Calculated properties

rev-vdW-DF2 run on bare AlN(10-10), ordered monolayer of the amine C8H19N (R-NH2 → RNH2*, R = octyl), 2.59 molecules per nm², 2 per cell (remark: not checked against measurements; protons moved, so the layer isn't quite the equation's product) finished: ΔE_rxn per molecule (vs uncoated surface + gas, negative if favourable) = -3.10 eV, SAM formation energy per area vs the unfunctionalized surface and gas-phase precursor (favorable when negative) = -8.0 eV/nm²
r2SCAN on HSE06 geometries run on cubic yttria [Ia-3, cubic], Si substituting for Y (SiY), charge +2, spin 1/2, on the Y site with 6 O at a mean 2.28 Å, about C1 symmetry, nucleus: Y with 6 O at 2.21 to 2.48 Å, 2.23 Å from the atom with the most spin finished: atomic spin population (Voronoi partitioning) = -0.014 electrons